Compound; Symmetry; Case; Method; Remark; Formation enthalpy [eV per atom]
AuGa2; Fm-3m; -; PBE+D3; doubtful: it includes the strain energy of another functional's geometry; -0.24
Ta4Se5S3; -; sheet; PBEsol; -; -0.93
W2Nb2SeS3Te4; P3m1; -; r2SCAN+rVV10+SOC; doubtful: it includes the strain energy of another functional's geometry; -0.58
CuHf2; C2/m; -; r2SCAN; doubtful: it includes the strain energy of another functional's geometry; -0.07
Na4SnO3; Cc; -; r2SCAN; doubtful: it includes the strain energy of another functional's geometry; -1.58
Al3P2As; P3m1; -; PBEsol; -; -0.52
Cs2PtF6; Fm-3m; -; PBEsol; -; -2.20
Ti3CN2; Immm; -; PBEsol; -; -1.64